First-principles data

InGaTe2, Pb substituting for Ga in a sheet, 1 in 9 | PBE+D3(BJ) (remark: doubtful: it includes the strain energy of another functional's geometry) | energy of substitution 1.05 eV
Ga3PAs2 [P3m1], Se substituting for P, 1 in 4 | PBE (remark: doubtful) | energy of substitution 0.31 eV
AlInO₃ [P6₃/mmc], P-on-O substitution (PO) (4-fold site), substituted fraction x = 1/18 | r2SCAN | energy of substitution 7.76 eV
B2 GaNi [Pm3̄m], Cu-on-Ni substitution (CuNi), substituted fraction x = 1/16 | MACE-MPA-0 (machine-learned potential) | energy of substitution 0.77 eV
B1 TiC, O-on-C substitution (OC), substituted fraction x = 1/16 | SevenNet-l3i5 (machine-learned potential) | energy of substitution -4.49 eV
ordered LiBr₀.₅Cl₀.₅ [Imma], S-on-Br substitution (SBr) (site 1 of 2), substituted fraction x = 1/8 | PET-OMat-S (machine-learned potential) | energy of substitution 2.20 eV
CuAu-type InCuSe₂, Sn-on-In substitution (SnIn), substituted fraction x = 1/8 | PET-OMAD-S (machine-learned potential) | energy of substitution 0.82 eV
Sn₂NbS₆ [P3̄m1], Se-on-S substitution (SeS) (site 1 of 3), substituted fraction x = 1/24 | rVV10 | energy of substitution 0.43 eV
ordered W₀.₅Mo₀.₅S₂ [P6̄m2], Re-on-Mo substitution (ReMo), substituted fraction x = 1/4 | PBE+D3(BJ) | energy of substitution 1.91 eV
chalcopyrite AlCuSe₂ [I4̄2d], Te-on-Se substitution (TeSe), substituted fraction x = 1/16 | LDA (remark: doubtful: it includes the strain energy of another functional's geometry) | energy of substitution 0.80 eV
Ti₂NiCdO₆ [R3], Ag-on-Cd substitution (AgCd), substituted fraction x = 1/4 | PBE | energy of substitution 2.66 eV
Pb5SSe4 [C2/m], Al substituting for Pb (site 1 of 3), 1 in 15 | r2SCAN | energy of substitution 0.73 eV